Simulation summary

1. cobalt(II) carbonate (CoCO$_{3}$) in R-3c, V$_{O}^{0}$ center, simulation box of 40 atoms: GGA-PBE mean outward relaxation of the nearest neighbours around the defect -0.207 angstrom, greatest distance moved by any host atom 0.531 angstrom
2. scandium indium nitride (Sc$_{2}$InN$_{3}$) in C2/m, V$_{Sc}^{0}$ center (site 2 of 3), simulation box of 24 atoms: GGA-PBE mean outward relaxation of the nearest neighbours around the defect 0.149 angstrom, greatest distance moved by any host atom 0.150 angstrom
3. GaAlS3 in P-1, neutral Ga vacancy, 30-atom cell: GGA-PBE mean outward relaxation of the nearest neighbours around the defect -0.047 angstrom, greatest distance moved by any host atom 0.724 angstrom
4. tungsten chromium phosphide (WCr$_{2}$P$_{3}$) in P-6m2, V$_{P}^{0}$ center (next to 6 Cr), simulation box of 24 atoms: GGA-PBEsol mean outward relaxation of the nearest neighbours around the defect 0.038 angstrom, greatest distance moved by any host atom 0.098 angstrom
5. ordered In$_{0.5}$Sc$_{0.5}$N in P3m1, V$_{N}^{0}$ center (next to 1 In and 3 Sc), -1% biaxial strain in the (0001) plane, 36-atom supercell: GGA-PBEsol mean outward relaxation of the nearest neighbours around the defect -0.030 angstrom, greatest distance moved by any host atom 0.236 angstrom
6. Zr-Os-Cu compound Zr$_{2}$OsCu in P4/mmm, V$_{Os}^{0}$ center, simulation box of 32 atoms: GGA-PBE mean outward relaxation of the nearest neighbours around the defect -0.065 angstrom, greatest distance moved by any host atom 0.068 angstrom
7. MoReSn2S8 in P3m1, neutral S-on-Sn antisite (site 2 of 2), 36-atom cell: PBE+D3(BJ) mean outward relaxation of the nearest neighbours around the defect -0.034 angstrom, greatest distance moved by any host atom 0.404 angstrom
8. Mo4S6TeSe in Cm, neutral Mo vacancy (site 4 of 4), 24-atom cell: r2SCAN+D3(BJ) mean outward relaxation of the nearest neighbours around the defect -0.023 angstrom, greatest distance moved by any host atom 0.479 angstrom
9. Au-Ag compound AuAg$_{7}$ in Pmm2, V$_{Au}^{0}$ center, simulation box of 32 atoms: GGA-PBEsol mean outward relaxation of the nearest neighbours around the defect -0.037 angstrom, greatest distance moved by any host atom 0.049 angstrom
10. ordered AlP$_{0.75}$As$_{0.25}$ in Amm2, V$_{As}^{0}$ center, -1% biaxial strain in the (001) plane, 32-atom supercell: GGA-PBE mean outward relaxation of the nearest neighbours around the defect -0.191 angstrom, greatest distance moved by any host atom 0.468 angstrom
11. platinum palladium silicide (PtPdSi) in F-43m, Pd$_{Pt}^{0}$ center, simulation box of 24 atoms: r2SCAN meta-GGA mean outward relaxation of the nearest neighbours around the defect 0.021 angstrom, greatest distance moved by any host atom 0.021 angstrom
12. GaAl$_{2}$As$_{2}$Sb in P3m1, V$_{Ga}^{0}$ center, simulation box of 24 atoms: GGA-PBEsol mean outward relaxation of the nearest neighbours around the defect -0.303 angstrom, greatest distance moved by any host atom 0.604 angstrom
13. titanium cobalt nickel silicide (TiCo$_{2}$NiSi$_{5}$) in Imm2, V$_{Ti}^{0}$ center, simulation box of 36 atoms: GGA-PBEsol mean outward relaxation of the nearest neighbours around the defect -0.040 angstrom, greatest distance moved by any host atom 0.168 angstrom
14. ordered Sn$_{0.125}$Ge$_{0.4375}$Si$_{0.4375}$ in C2, V$_{Ge}^{0}$ center (site 4 of 4), simulation box of 32 atoms: GGA-PBEsol mean outward relaxation of the nearest neighbours around the defect -0.428 angstrom, greatest distance moved by any host atom 1.154 angstrom
15. ordered InAs$_{0.4}$Sb$_{0.6}$ in Cm, V$_{In}^{0}$ center (site 5 of 5), simulation box of 30 atoms: r2SCAN meta-GGA mean outward relaxation of the nearest neighbours around the defect -0.669 angstrom, greatest distance moved by any host atom 2.423 angstrom
16. Li2TaNbO6 in R3, neutral Ta vacancy, 40-atom cell: GGA-PBEsol mean outward relaxation of the nearest neighbours around the defect 0.325 angstrom, greatest distance moved by any host atom 0.532 angstrom